Calculated properties

Crystal & Symmetry & System & Method & Average outward relaxation of the first-neighbor shell around the defect [Å] & Maximum host-atom displacement Δr_max [Å] \\
\hline
La8Ru3Pt2 & P-1, triclinic & neutral ruthenium vacancy defect (6-fold site), 26-atom simulation cell & DFT (r2SCAN) & 0.043 & 0.269 \\